* W-Mo-Al compound WMo2Al8 (space group C2/m, #12): PET-MAD-S 1.6 (machine-learned potential) lowest q = 0 optical phonon frequency ν_opt (minus sign if imaginary) 118.4 1/cm
* Ga2SeTe2 (space group R-3m): rVV10 lowest q = 0 optical phonon frequency ν_opt (minus sign if imaginary) -86.75 1/cm
* Mg-Zr-Co-In compound MgZrCoIn (space group F-43m, #216): optB86b-vdW lowest q = 0 optical phonon frequency ν_opt (minus sign if imaginary) 147.9 1/cm
* RuMoS4Cl (space group P4/nmm): rVV10 lowest q = 0 optical phonon frequency ν_opt (minus sign if imaginary) -79.23 1/cm
* Ca2IrPtO6 (space group P-3m1): MACE-MPA-0 (machine-learned potential) lowest q = 0 optical phonon frequency ν_opt (minus sign if imaginary) -181.7 1/cm
* Sc-Ta-Fe compound ScTa4Fe5 (space group P4/mmm, #123): MACE-MPA-0 (machine-learned potential) lowest q = 0 optical phonon frequency ν_opt (minus sign if imaginary) 47.41 1/cm
* half-Heusler YNiBi (space group F-43m, #216): r²SCAN lowest q = 0 optical phonon frequency ν_opt (minus sign if imaginary) 148.0 1/cm
* Nb-Ga compound NbGa12 (space group Im-3, #204): PET-OMat-S (machine-learned potential) lowest q = 0 optical phonon frequency ν_opt (minus sign if imaginary) 51.85 1/cm
* Fe-Co compound Fe7Co (space group R-3m, #166): SevenNet-0 (machine-learned potential) lowest q = 0 optical phonon frequency ν_opt (minus sign if imaginary) 107.7 1/cm
* Sr3Zn4Si2 (strontium zinc silicide) (space group C2/m, #12): SevenNet-0 (machine-learned potential) lowest q = 0 optical phonon frequency ν_opt (minus sign if imaginary) 46.25 1/cm
* Ti-Au compound TiAu3 (space group Pm-3m, #221): MACE-MPA-0 (machine-learned potential) lowest q = 0 optical phonon frequency ν_opt (minus sign if imaginary) 48.68 1/cm
* Cu2CrGeSe4 (space group I-42m): PET-OMat-S (machine-learned potential) lowest q = 0 optical phonon frequency ν_opt (minus sign if imaginary) 56.32 1/cm
* MgCd2Sn2Te5 (magnesium cadmium tin telluride) (space group R-3m, #166): PBEsol lowest q = 0 optical phonon frequency ν_opt (minus sign if imaginary) 33.85 1/cm
* V-Cu-Ni compound V2Cu3Ni3 (space group Pmmm, #47): PET-OMat-S (machine-learned potential) lowest q = 0 optical phonon frequency ν_opt (minus sign if imaginary) 71.72 1/cm
* Co-Cu-In compound CoCuIn (space group I4mm, #107): BEEF-vdW lowest q = 0 optical phonon frequency ν_opt (minus sign if imaginary) 143.8 1/cm
* C9H5N (space group P-1), at 2 GPa: rVV10 lowest q = 0 optical phonon frequency ν_opt (minus sign if imaginary) 40.58 1/cm